First-principles data

HgICl (Pmmn, No. 59) was studied in r2SCAN+D4, where its smallest energy separation to the next band among states near the valence band maximum equals 0.32 eV, its hole effective mass in the lightest direction equals 0.47 m_e, its hole effective mass in the heaviest direction equals 8.55 m_e, its splitting between the top two valence bands at the VBM equals 0.45 eV and its average in-plane electron effective mass equals 0.23 m_e.
Within GGA-PBE, BaCu2Ge2 (I4/mmm, No. 139) is found to have a ΔE_f of -0.33 eV per atom.